Computed values

According to r2SCAN, CaGa2O7Sb2 (space group R32, no. 155) has a volume per atom of 16 Å3/atom.
According to r2SCAN, F7Na3Sr2 (space group I4/mmm, no. 139) has an average electron effective mass of 0.75 mₑ.